Calculated properties

Hf2BiSb5 (Cm) by OFR2 (remark: doubtful: it includes the strain energy of another functional's geometry) -> excess enthalpy over a mechanical mixture of Cmcm HfBi3 and Cmcm HfSb3 6.217 meV per atom